Simulation summary

crystal & symmetry & case & method & remark & result \\
\hline
MoPt2Si3 & Pmc21 & neutral Pt-on-Si antisite (next to 4 Mo and 2 Pt), 24-atom cell & r2SCAN & - & mean outward shift of the defect site's first shell of neighbours 0.096 Å; largest shift of a host atom 0.228 Å \\
Au3Ag & P63/mmc & (0001) surface, 4.8 Å film & MS0 & doubtful & density of states within about 0.2 eV of the Fermi level 0.193 states/eV per atom \\
2H-CuAlO2 & P63/mmc & B substituting for Cu, 1 in 8 & LDA & doubtful: it includes the strain energy of another functional's geometry & substitution energy 2.3 eV \\
Ru₃Pt₂Ni & P3m1, #156 & - & SevenNet-l3i5 (machine-learned potential) & - & volume 14 Å³/atom \\
Sr2OTe & Cmcm & - & vdW-DF-cx & doubtful: it includes the strain energy of another functional's geometry & formation energy -2.3 eV/atom \\
Ga₂TeS & C2/m, #12 & - & MGGAC & - & calculated band gap 1.6 eV \\
HgZnS₂ & Pna2₁, #33 & (1 0 0) slab, 10.2 Å thick film & TM & doubtful: it includes the strain energy of another functional's geometry & surface energy 0.3 J/m2 \\
MgZnTi₂O₆ & R3, #146 & - & rigid-ion Morse (force field) & - & volume 10 Å³/atom \\
SrGe₂P₂ & R3̄m, #166 & - & r²SCAN+rVV10 & - & lattice constant a 3.878 Å; lattice constant c 25.16 Å; density 4.484 g/cm³; mean distance to the nearest neighbour 2.618 Å; mean spacing of the layers 8.386 Å \\
Sr₂Cu₃O₅ & Cmmm, #65 & lutetium dopant on a strontium site, substitution level 1/8 & BLYP & doubtful: it includes the strain energy of another functional's geometry & substitution energy -1.6 eV \\
beta-GaSe & P63/mmc & Au substituting for Ga, 1 in 16 & rVV10 & - & lattice constant a 3.884 Å; lattice constant c 15.84 Å; mean distance from the doped site to its 4 nearest neighbours 2.553 Å; change in volume per atom -0.060 % \\
Ba₆SbAsCl₂Br₄ & I4/mmm, #139 & - & PBEsol & - & mean electron effective mass 0.35 m_e \\
Co₂Al₅ & P6₃/mmc, #194 & antimony dopant on an aluminum site (next to 6 Al and 6 Co), substitution level 1/20 & r2SCAN & doubtful: the average over energy may be far from the value at the Fermi level itself, and can even change the other way & density of states within about 0.4 eV of the Fermi level 0.301 states/eV per atom \\
Nb₄SnC₂S & P6̄m2, #187 & (112̄0) slab, 4.9 Å thick film & r²SCAN+SOC & doubtful: it includes the strain energy of another functional's geometry & surface energy 2.0 J/m2 \\
TiMn₂Al & P4/mmm, #123 & copper dopant on a manganese site, substitution level 1/16 & r2SCAN & doubtful & density of states within about 0.4 eV of the Fermi level 0.603 states/eV per atom; spin polarisation near the Fermi level -24.58 %; net spin moment of the cell 25.28 μB; largest spin moment on one atom 2.805 μB \\
Ca₂YAu₃ & Cmmm, #65 & neutral calcium vacancy, 24-atom cell, chemical potentials of the pure elements & HSE06 & doubtful: it includes the strain energy of another functional's geometry & formation energy 1.5 eV \\
Ca₂RhN₂ & I4/mmm, #139 & neutral interstitial hydrogen, 25-atom cell, chemical potentials of the pure elements & PET-MAD-S 1.6 (machine-learned potential) & - & formation energy -0.2 eV \\
TaFe₄In & F4̄3m, #216 & neutral tantalum-on-iron antisite defect, 24-atom cell, chemical potentials of the pure elements & rMS-RPBEl & doubtful: it includes the strain energy of another functional's geometry & formation energy 1.2 eV \\
BeCu₃S₄ & P4̄3m, #215 & - & LAK & doubtful: it includes the strain energy of another functional's geometry & energy of mixing from BeS and CuS in the F-43m structure 28.95 meV/atom \\
In₂BP₃ & I4̄m2, #119 & zinc dopant on an indium site, substitution level 1/10 & HSE06 & doubtful & net spin moment of the cell 0.250 μB; largest spin moment on one atom 0.037 μB \\
Ag₂InSnTe₄ & I4̄2m, #121 & aluminum dopant on a tin site, substitution level 1/4 & r²SCAN+rVV10 & - & substitution energy -1.2 eV \\
Cs₂Cd₂SPo₂ & C2/m, #12 & (0 1 0) slab, 4.7 Å thick film & HISS & - & calculated band gap 2.8 eV \\
YScPd₂Ga₂ & P3̄m1, #164 & (112̄0) slab, 6.6 Å thick film & r2SCAN & - & mean distance to the nearest neighbour 2.657 Å; distance between the film's outermost nuclei 4.575 Å; shortest distance between two atoms 2.525 Å \\
CrVO4-type AlPO₄ & - & germanium dopant on a phosphorus site, substitution level 1/8 & HSE06 & - & substitution energy 5.7 eV \\